{"compound": "an interstitial O2 molecule in amorphous In-Ga-Zn oxide (In:Ga:Zn = 1:2:1)", "system": "at a site beside a void where it rests at charge 0 as a triplet O2 molecule, with O bonded to Zn at 2.37 Å, and O bonded to no metal, Fermi level at the conduction band minimum, against O2 gas", "method": "DD-PBE0", "remark": "a learned potential made the glass; not checked against measurements, and a related check on crystals missed; without dispersion; one site in one model; includes a lasting rearrangement of the glass", "defect formation energy E^f[X^q] for q = 0 [eV]": 1.18, "defect formation energy E^f[X^q] for q = -1 [eV]": -0.05, "defect formation energy E^f[X^q] for q = -2 [eV]": -1.20}